Calculated properties

| crystal | symmetry | system | theory | remark | result | lab value |
|---|---|---|---|---|---|---|
| La2Al2TeSe3 | Pm | - | DFT (PBEsol) | - | lowest ω$_{opt}$(Γ) (< 0 if imaginary) 78.29 1/cm | - |
| CoSn | P63/mmc | - | WC | - | DOS near E$_{F}$ (about ±0.2 eV) 0.980 states/eV per atom; average Fermi velocity 3.191 10⁵ m/s | - |
| In$_{3}$Ga$_{2}$AsP$_{4}$ | Imm2, No. 44 | - | DFT (PBEsol) | - | compression modulus 70 GPa | - |
| Co$_{2}$SbAsS$_{2}$ | P2$_{1}$, No. 4 | +3% [001] uniaxial strain | HISS | - | theoretical E$_{g}$ 1.79 eV | - |
| LaHfIr$_{2}$ | P4/mmm, No. 123 | - | hybrid DFT (HSE06) | without LO-TO splitting | highest Γ-point phonon frequency 184 1/cm | - |
| V$_{3}$W$_{2}$ | R$\bar{3}$m, No. 166 | - | hybrid DFT (HSE06) | without LO-TO splitting | highest Γ-point phonon frequency 296 1/cm | - |
| CaAlInO4 | P21/m | - | rMS-RPBEl | - | electron band mass 0.35 m₀ | - |
| MgCd$_{3}$S$_{3}$Se | Cm, No. 8 | - | PET-OMAD-S (machine-learned potential) | - | compression modulus 56 GPa | - |
| ZnIn$_{2}$SiN$_{4}$ | I$\bar{4}$2m, No. 121 | lattice parameters set to ZnIn$_{2}$GeN$_{4}$ values | hybrid DFT (HSE06) | without LO-TO splitting | highest Γ-point phonon frequency 752 1/cm | - |
| AuCu$_{6}$Zn | P4/mmm, No. 123 | - | optB88-vdW | doubtful: it includes the strain energy of another functional's geometry | heat of formation -0.03 eV per atom | - |
| La$_{3}$FeRu$_{2}$Co$_{6}$ | C2/m, No. 12 | - | SevenNet-0 (machine-learned potential) | - | shear sound speed (polycrystalline) 1.819 km/s; Debye temperature Θ$_{D}$ from the average sound velocity 232.7 K | - |
| In$_{4}$SnS$_{3}$ | I4/mmm, No. 139 | - | DFT (PBEsol) | - | cell volume per atom 23.0 Å3/atom | - |
| K2PdCl4 | P4/mmm | - | DFT (PBEsol) | doubtful | lattice constant c 4.061 Å | a = 7.054, c = 4.108 Å (tetragonal) |
| chalcopyrite CdGeP$_{2}$ | - | -0.5% [001] uniaxial strain | optB88-vdW | - | strain energy 0.094 meV atom⁻¹; uniaxial tensile stress (negative in compression) -0.254 GPa | - |
| In$_{2}$STe$_{2}$ | I4$_{1}$md, No. 109 | - | AM05 | - | cell volume per atom 40.9 Å3/atom | - |
| LaCu$_{2}$Ga$_{2}$ | I4/mmm, No. 139 | - | DFT (PBEsol) | without LO-TO splitting | highest Γ-point phonon frequency 213 1/cm | - |